crystal & symmetry & system & theory & remark & specific surface energy [J/m^2] \\
\hline
AgLiS(100) surface & Cmcm, no. 63 & 4.5 Å film & PET-MAD-S 1.6 (machine-learned potential) & - & 0.39 \\
Ca3CdO4 & P4/mmm & (110) surface, 9.5 Å film & DFT (r2SCAN) & doubtful: it includes the strain energy of another functional's geometry & 0.75 \\
Ba2Bi3 & Immm & (010) surface, 7.8 Å film & PET-OMat-S (machine-learned potential) & - & 0.37 \\
TaWMo(112̄0) surface & P3m1, no. 156 & 11.3 Å film & PET-OMat-S (machine-learned potential) & - & 2.84 \\
Sr2CuO3 & Immm & (010) surface, 4.0 Å film & DFT-PBEsol & - & 1.20 \\
OsS2 & Pnnm & (100) surface, 4.5 Å film & DFT-PBE & doubtful: it includes the strain energy of another functional's geometry & 2.13 \\
MgLiSn(110) surface & F4̄3m, no. 216 & 4.5 Å film & DFT-PBEsol & - & 0.54 \\
MgZnSSe & P3m1 & (11-20) surface, 6.0 Å film & DFT (r2SCAN) & - & 0.46 \\
cesium tellurium chloride(111) surface & Fm3̄m, no. 225 & 17.4 Å film & rSCAN & doubtful: it includes the strain energy of another functional's geometry & 0.06 \\
W₂MoSi₆(001) surface & C222, no. 21 & 13.3 Å film & PET-OMat-S (machine-learned potential) & - & 1.65 \\
ZrGa₃(100) surface & I4/mmm, no. 139 & 5.9 Å film & DFT-PBEsol & doubtful: it includes the strain energy of another functional's geometry & 1.67 \\
TiVO₄(010) surface & Cmmm, no. 65 & 6.5 Å film & DFT-PBEsol & - & 0.34 \\